We ran ωB97M-V//r2SCAN+rVV10 on the reaction O-[C4H12NSi]* + Hf(OiPr)4 → O-Hf(OiPr)3* + [C4H12NSi]OiPr (Hf(OiPr)4 = tetraisopropoxohafnium) at a full inhibitor layer of bis(dimethylamino)dimethylsilane (bound by SiMe2(NMe2)2 + H* → SiC4H12N* + C2H7N; 2.1 per nm²), less one molecule per cell, on amorphous SiO2 with 4.1×10¹⁴ OH/cm² (1.45 nm² periodic slab model) (remark: not checked against measurements; an unconfirmed saddle; crowded by its periodic images; one patch of a glass that a learned potential made; the reference layer relaxed to a lower form; the slab has a lower form) and found that its activation barrier (from the adsorbed state) is 1.47 eV.